Computed values

formula; symmetry; functional; result; experiment
ordered MgS0.5Se0.5; P3m1; LDA+U; volume 23.5 Å³/atom; -
double perovskite barium nickel tungstate; -; PBE; formation energy -2.32 eV/atom; -
O6Pb2SnTi; R3m; PBEsol+U; electron effective mass 0.36 m_e; -
beta-tin germanium; I41/amd; PBE; "density 6.256 g/cm³; mean distance to the nearest neighbour 2.699 Å; lattice constant a 5.207 Å; lattice constant c 2.844 Å; shortest distance from Ge to another atom 2.699 Å"; Ge (cubic, Fd-3m): density = 5.323 g/cm³ (298 K)